Relaxed structures from a DFT study of a Si vacancy near the interface of SiO2 on 4H-SiC(1-100)

They can include metastable forms and reference structures, such as a clean host or a free molecule. Learned potentials proposed many of the starting structures, and made any amorphous part.

A periodic cell (C160H8O138Si223, charge +3, net moment 1 μB), relaxed in HSE06:
529
Lattice="12.3112 10.0772 0 -12.3112 10.0772 0 -0.1149 0.7693 25.09" pbc="T T T"
Si -4.679 5.168 0.193
Si 4.532 5.275 0.177
C -4.54 7.073 0.21
C 7.77 7.07 0.211
C -7.69 7.194 0.156
C 4.615 7.189 0.17
H -9.252 10.036 0.184
H 3.046 10.022 0.183
Si -4.682 15.242 0.195
Si 4.54 15.357 0.169
C 1.505 17.265 0.246
Si 1.49 5.293 0.33
C 1.501 7.181 0.262
Si 1.494 15.375 0.318
Si -1.551 5.148 0.363
C -1.563 7.038 0.377
Si -1.553 15.223 0.36
C -1.561 17.115 0.372
Si 3.039 2.788 1.131
C -3.148 4.544 1.141
Si -9.235 7.766 1.125
Si -6.134 7.772 1.058
Si 3.068 7.76 1.14
Si 6.174 7.769 1.061
Si 6.109 12.77 1.143
Si 3.04 12.865 1.118
C -3.151 14.62 1.142
C -6.23 14.655 1.066
C 6.085 14.654 1.06
Si -3.113 2.7 1.237
Si -0.002 2.653 1.173
C 0 4.538 1.193
C 3.047 4.678 1.201
Si -3.088 7.759 1.208
Si -0.023 7.761 1.19
Si 9.224 7.758 1.203
C -9.249 9.635 1.207
C -0.066 9.64 1.209
C 3.056 9.628 1.208
C -6.13 9.657 1.175
C -3.109 9.655 1.197
C 6.18 9.653 1.172
C 9.206 9.654 1.193
Si -0.004 12.727 1.165
Si -6.204 12.77 1.152
Si -3.116 12.775 1.24
C 0.002 14.615 1.181
C 3.051 14.757 1.184
Si -0.017 17.841 1.179
C -0.06 19.719 1.206
C 1.544 2.091 2.046
Si -10.793 10.277 2.042
Si -7.701 10.284 2.03
Si 1.511 10.272 2.044
Si 4.605 10.282 2.021
C -7.748 12.183 2.021
C 1.545 12.165 2.032
C 4.563 12.181 2.008
C -1.555 2.083 2.086
Si -4.635 10.27 2.1
Si -1.578 10.265 2.104
Si 7.677 10.27 2.091
Si 10.738 10.267 2.097
C -4.668 12.166 2.085
C -1.557 12.16 2.082
C 7.646 12.165 2.078
Si -6.184 5.221 2.872
Si -3.117 5.216 2.918
Si 6.121 5.219 2.88
C -6.145 7.12 2.86
C 3.068 7.139 2.935
C 6.162 7.118 2.869
Si -3.119 15.291 2.917
Si -0.01 15.28 2.943
Si 3.069 15.333 2.938
C -0.007 17.182 2.946
C 3.079 17.221 2.916
Si -0.016 5.205 2.956
Si 3.06 5.253 2.958
C -3.091 7.111 2.96
C -0.016 7.104 2.954
C -3.09 17.188 2.959
Si -1.554 2.711 3.837
Si 1.532 2.712 3.822
C -4.653 4.599 3.808
C -1.572 4.595 3.827
C 4.602 4.605 3.825
Si -4.633 7.74 3.814
Si -1.553 7.735 3.84
Si 1.523 7.749 3.825
Si 7.678 7.74 3.808
Si -7.684 7.759 3.779
Si 4.617 7.756 3.784
C -10.788 9.641 3.826
C -7.696 9.647 3.816
C 1.513 9.636 3.828
C 4.607 9.643 3.808
Si -7.725 12.791 3.808
Si -4.648 12.787 3.837
Si -1.556 12.782 3.834
Si 1.533 12.785 3.805
Si 4.585 12.793 3.791
Si 7.665 12.79 3.828
C -4.655 14.677 3.814
C -1.569 14.671 3.817
C 1.536 14.676 3.83
C 4.605 14.683 3.807
Si -1.545 17.814 3.824
Si 1.542 17.831 3.805
C 1.526 4.6 3.855
C -4.63 9.629 3.86
C -1.565 9.624 3.865
C 7.682 9.627 3.854
C 10.754 9.624 3.859
Si -0.008 0.194 4.706
C -0.014 2.087 4.718
Si -9.24 10.269 4.699
Si -6.17 10.272 4.717
Si -3.096 10.263 4.739
Si -0.018 10.262 4.718
Si 3.059 10.266 4.692
Si 6.132 10.273 4.693
Si 9.22 10.267 4.717
C -9.249 12.164 4.717
C -6.184 12.167 4.712
C -3.099 12.163 4.726
C -0.01 12.159 4.701
C 3.062 12.162 4.699
C 6.126 12.164 4.694
C 9.214 12.16 4.725
Si -4.636 5.234 5.583
Si -1.563 5.231 5.596
Si 1.518 5.229 5.621
Si 4.602 5.231 5.595
C -7.684 7.132 5.574
C -4.627 7.125 5.596
C -1.557 7.12 5.618
C 1.519 7.123 5.614
C 4.611 7.128 5.587
C 7.685 7.123 5.605
Si -4.64 15.305 5.586
Si -1.552 15.303 5.581
Si 1.544 15.307 5.586
Si 4.615 15.314 5.574
C -1.539 17.196 5.61
C 1.553 17.202 5.589
Si 0.019 17.829 6.448
Si -3.089 2.716 6.487
Si -0.016 2.712 6.483
C -3.095 4.599 6.49
C -0.034 4.598 6.505
C 3.067 4.601 6.511
Si -0.025 7.744 6.5
Si 3.061 7.747 6.476
Si -9.215 7.752 6.47
Si -6.154 7.756 6.476
Si -3.094 7.751 6.493
Si 6.142 7.757 6.458
C -9.237 9.64 6.488
C -6.16 9.646 6.498
C -3.09 9.642 6.517
C -0.019 9.632 6.5
C 3.057 9.635 6.479
C 6.135 9.639 6.473
C 9.226 9.635 6.501
Si -9.247 12.788 6.483
Si -6.172 12.791 6.474
Si -3.088 12.786 6.489
Si -0.009 12.781 6.458
Si 3.062 12.789 6.459
Si 6.134 12.796 6.451
C -6.171 14.682 6.494
C -3.092 14.682 6.484
C -0.005 14.673 6.457
C 3.082 14.681 6.489
C 6.14 14.679 6.472
Si -3.078 17.829 6.46
C -0.002 19.712 6.487
Si 4.592 10.273 7.342
Si 7.669 10.289 7.32
C 1.518 12.16 7.347
C 4.606 12.164 7.331
C -1.548 2.082 7.405
C 1.513 2.084 7.369
Si -10.775 10.272 7.363
Si -7.697 10.273 7.369
Si -4.624 10.281 7.39
Si -1.547 10.267 7.392
Si 1.516 10.265 7.366
Si 10.778 10.269 7.352
C -7.701 12.17 7.361
C -4.632 12.187 7.384
C -1.537 12.169 7.375
C 7.674 12.167 7.355
Si -3.076 15.303 8.245
Si 0.026 15.3 8.206
Si 6.148 15.311 8.236
C 0.037 17.197 8.227
Si -3.095 5.233 8.262
Si -0.048 5.226 8.28
Si 3.056 5.228 8.288
C -6.139 7.128 8.253
C -3.096 7.127 8.275
C -0.042 7.119 8.29
C 3.058 7.122 8.268
C 6.151 7.127 8.265
Si -6.178 15.31 8.257
Si 3.101 15.307 8.265
C -3.061 17.201 8.296
C 3.111 17.204 8.267
Si 7.686 7.804 9.036
Si -1.48 17.816 9.046
Si 1.507 2.702 9.132
C -4.637 4.592 9.116
Si 1.501 7.745 9.147
Si 4.598 7.751 9.124
C -7.682 9.641 9.148
C 4.596 9.626 9.119
C 7.667 9.645 9.105
Si -7.695 12.8 9.113
Si -1.52 12.785 9.141
Si 1.514 12.775 9.104
Si 4.608 12.792 9.079
Si 7.664 12.786 9.12
C -1.51 14.698 9.114
C 1.533 14.671 9.123
Si 1.575 17.83 9.122
Si -1.54 2.708 9.184
C -1.585 4.594 9.216
C 1.489 4.588 9.155
C 4.621 4.614 9.194
Si -7.646 7.751 9.152
Si -4.619 7.766 9.167
Si -1.583 7.753 9.187
C -10.78 9.633 9.152
C -1.548 9.647 9.183
C 1.507 9.632 9.152
C 10.787 9.599 9.161
C -4.616 9.663 9.171
Si -4.623 12.817 9.152
C -4.623 14.741 9.16
C 4.64 14.679 9.179
Si 9.217 10.259 9.903
C -9.242 12.138 9.939
C 3.07 12.132 9.911
Si -9.223 10.245 10.017
Si 3.054 10.238 10.003
Si -6.154 10.315 10.032
Si 6.111 10.28 9.981
C 6.121 12.143 9.976
C 9.203 12.109 10.025
C -6.168 12.214 10.03
C -3.069 12.2 10.006
Si 0.007 20.348 10.05
C -0.002 2.08 10.113
Si -3.076 10.305 10.059
Si -0.014 10.269 10.08
C 0.01 12.177 10.079
O -1.264 17.106 10.693
Si -4.649 5.228 10.867
Si 1.457 5.227 10.918
C -7.597 7.131 10.944
C 1.482 7.123 10.925
C 4.616 7.129 10.9
Si -1.45 15.29 10.865
Si 1.551 15.305 10.88
Si -4.6 15.35 10.935
C 1.58 17.196 10.911
Si -1.61 5.24 11.019
Si 4.625 5.246 10.993
C -4.618 7.144 10.957
C -1.622 7.148 10.996
C 7.754 7.308 11.04
Si 4.69 15.3 10.994
C 8.604 8.241 11.46
Si -9.271 12.788 11.64
Si 3.045 12.788 11.605
C -3.015 14.729 11.583
C 3.012 4.6 11.75
C 9.163 9.422 11.722
Si 6.071 12.716 11.741
C 3.065 14.677 11.741
Si 0.05 17.794 11.725
C -3.192 4.507 11.804
Si 3.043 7.707 11.772
Si -0.062 7.763 11.815
C -9.214 9.584 11.804
C 3.054 9.578 11.79
C 6.08 9.684 11.77
C -6.135 9.76 11.807
Si 9.202 12.693 11.798
Si -3.032 12.842 11.763
Si -6.208 12.862 11.794
Si 3.169 17.791 11.778
C -0.041 19.625 11.82
Si -0.02 2.713 11.933
C -0.077 4.613 11.928
Si -6.1 7.858 11.859
Si -3.139 7.856 11.891
Si 5.966 7.862 11.89
C -0.023 9.634 11.887
C -3.087 9.753 11.858
Si 0.011 12.822 11.876
C 6.24 14.585 11.883
C 0.001 14.729 11.854
C -6.074 14.774 11.931
C 1.616 12.144 12.637
C -7.781 12.236 12.638
C 4.501 12.184 12.612
C -1.599 1.949 12.688
C 1.61 2.014 12.673
Si -10.738 10.18 12.689
Si 1.554 10.231 12.702
Si 7.557 10.168 12.745
Si -7.7 10.336 12.678
Si 4.529 10.311 12.672
Si -4.621 10.454 12.738
C 7.614 12.077 12.69
C -1.543 12.209 12.696
C -4.613 12.401 12.668
Si 10.794 10.163 12.783
Si -1.54 10.326 12.797
O -0.329 17.115 13.141
O -3.592 4.902 13.155
O 3.192 6.935 13.214
O 3.304 17.025 13.228
O -0.14 7.084 13.302
Si 2.972 15.445 13.44
Si 2.891 5.349 13.454
O 5.964 7.492 13.485
O -5.917 7.556 13.482
O -3.343 7.603 13.516
Si 7.186 14.48 13.55
Si -0.006 5.489 13.616
Si 0.012 15.555 13.558
H -1.691 2.291 13.73
H -1.593 12.607 13.718
Si -5.244 14.864 13.695
O -4.514 13.358 13.774
O 2.081 12.656 13.912
O 7.373 12.848 13.889
O -4.308 16.258 13.91
O 2.102 2.428 13.978
O 7.828 9.135 13.978
H 4.632 9.849 14.07
H -7.697 9.88 14.083
Si 3.718 12.884 14.142
O 1.508 15.434 14.114
O 1.47 5.242 14.186
O -10.697 9.596 14.191
O 1.757 9.732 14.226
O -4.674 9.786 14.222
Si -8.588 12.873 14.185
O 10.723 9.681 14.314
O 3.946 14.505 14.338
O 3.837 4.416 14.354
Si 7.326 7.616 14.424
Si -4.646 8.15 14.358
O -1.48 9.884 14.367
O -1.015 5.031 14.779
O -0.969 15.126 14.757
O -5.657 5.053 14.884
O -6.154 14.863 14.989
O -8.056 12.227 15.539
O 4.137 12.166 15.492
Si 1.76 9 15.676
Si 1.639 18.998 15.669
O 2.788 7.736 15.756
O 2.657 17.737 15.767
O -4.667 7.841 15.935
O 0.228 8.529 15.922
Si -1.128 9.425 15.893
O 0.101 18.534 15.943
Si -1.271 19.399 15.895
O 7.365 7.759 16.02
Si -1.094 4.614 16.345
Si -1.004 14.733 16.349
O -1.406 3.024 16.41
O -1.305 13.15 16.436
Si 6.049 15.235 16.386
O 4.99 16.462 16.365
O 9.76 8.575 16.495
O 5.01 6.367 16.629
O -2.364 8.681 16.578
Si -6.36 15.125 16.563
O -10.163 10.04 16.725
Si -8.413 7.469 16.819
O 2.266 10.087 16.771
O 11.323 10.628 16.772
O -0.791 10.685 16.818
Si 3.924 7.516 16.911
Si 4.158 12.91 16.939
O 5.455 13.842 16.944
O -2.324 5.379 17.025
Si -8.226 12.88 17.019
O 2.805 3.783 17.055
O 0.313 4.856 17.138
O -7.816 8.986 17.051
O 4.587 9.005 17.148
O 2.93 13.94 17.12
O 0.428 15.002 17.087
O -4.884 15.227 17.137
O -2.217 15.501 17.068
Si -3.8 8.357 17.25
O -5.015 5.352 17.335
Si 8.347 8.29 17.251
O -6.981 13.845 17.322
Si -0.745 1.973 17.45
Si -0.629 12.108 17.481
O 0.809 2.348 17.674
Si -8.862 10.075 17.713
O 0.915 12.513 17.712
Si 1.401 3.853 17.83
Si 3.559 10.142 17.763
Si 1.497 14.018 17.845
O 4.156 11.639 17.938
Si -3.59 5.527 18.022
O -4.539 9.636 17.963
O 7.705 9.604 17.979
O -8.309 11.572 17.956
Si -3.562 15.539 17.977
O 3.24 17.091 18.226
O -3.614 7.142 18.337
O 3.134 7.139 18.269
O -3.747 17.14 18.312
O -1.371 2.113 18.921
O -1.295 12.226 18.934
O -3.499 4.346 19.142
O -3.484 14.4 19.129
O -9.251 9.497 19.167
O 3.154 9.617 19.238
O 1.716 4.264 19.356
O 1.735 14.443 19.377
Si -4.316 10.191 19.508
Si 7.973 10.181 19.517
Si -9.019 7.938 19.563
Si 3.285 8.038 19.612
O 9.541 9.74 19.618
O -2.746 9.774 19.636
O -4.452 11.845 19.797
O 7.847 11.84 19.787
O -7.529 7.766 20.143
O 4.779 7.766 20.154
Si -3.788 13.306 20.324
Si 8.502 13.314 20.32
O -0.641 8.154 20.391
O -0.641 18.223 20.366
Si -1.091 2.151 20.524
O 2.058 7.639 20.544
O -5.33 9.297 20.455
O 6.973 9.296 20.484
Si -1.054 12.237 20.538
O 2.057 17.592 20.482
Si -1.675 19.434 20.745
Si -1.665 9.372 20.764
Si 1.158 4.316 20.875
Si 1.166 14.418 20.891
O 0.133 3.074 21.014
O -0.806 10.72 21.049
O 11.485 10.711 21.024
O 0.179 13.147 21.026
O -2.46 2.785 21.094
O 0.379 5.732 21.063
Si 0.582 7.34 21.113
Si 6.073 8.049 21.077
Si -6.231 8.056 21.059
O -2.431 12.871 21.093
O 0.329 15.797 21.11
Si 0.578 17.399 21.095
O -5.408 6.667 21.244
O 6.899 6.661 21.251
O -4.548 14.255 21.436
O 7.745 14.255 21.442
O 2.391 4.129 21.95
O 2.415 14.229 21.943
O -2.66 8.983 21.967
O 9.653 8.974 21.959
Si -4.538 5.645 22.167
Si -4.535 15.717 22.169
O -3.101 6.429 22.359
O -3.1 16.503 22.36
O -6.837 8.349 22.519
O 5.464 8.329 22.539
O 0.599 7.877 22.625
O 0.618 17.989 22.585
Si -2.958 7.889 23.081
O -9.372 8.979 23.13
O 2.929 8.971 23.145
Si -2.956 17.964 23.079
Si 2.73 4.501 23.493
Si 2.744 14.589 23.487
Si -7.833 8.937 23.616
Si 4.468 8.93 23.629
Si 1.411 18.878 23.65
O -5.008 5.469 23.725
Si 1.402 8.787 23.666
O -11.538 10.311 23.7
O 0.764 10.298 23.705
O -5.007 15.541 23.727
O 4.081 5.413 23.763
O -7.334 10.495 23.756
O 4.976 10.487 23.756
O 4.095 15.496 23.755
O 1.456 5.418 23.927
O -4.326 8.24 23.928
O 7.989 8.239 23.93
O -1.813 10.949 23.914
O -4.657 10.981 23.881
O 7.658 10.978 23.878
O 10.504 10.951 23.912
O 1.465 15.503 23.915
H -1.612 5.497 24.044
H -1.622 15.572 24.04
O -1.686 8.115 24.065
O -1.68 18.189 24.059
Si -0.319 1.045 24.576
O 2.859 3.264 24.58
Si -0.325 11.115 24.579
Si -6.131 11.197 24.569
Si 6.182 11.192 24.564
Si -3.235 11.287 24.618
Si 9.08 11.288 24.613
O 2.864 13.346 24.567
O -0.083 2.659 24.789
O -0.086 12.731 24.783
O -6.346 12.803 24.769
O 5.97 12.799 24.761
O -3.226 12.907 24.834
O 9.092 12.906 24.832
